We ran r2SCAN on HSE06 geometries on Re_Al in wurtzite AlN in P63mc (charge +2, spin 1, about C3v symmetry, nucleus: Al with 4 N at 1.85 to 1.97 Å, 3.05 Å from the atom with the most spin, mean of 3 alike) and found that its ²⁷Al quadrupolar coupling constant is 10.0 MHz and its net spin within the atom's Voronoi cell is 0.012 electrons.